Simulation summary

1. CaPbGeO4 (space group Fdd2): PBEsol0 (remark: doubtful: the cell and its end members may not have kept one structure) ΔE_mix vs. Fddd Ca2GeO4 and Fddd Pb2GeO4 -1.139 meV/atom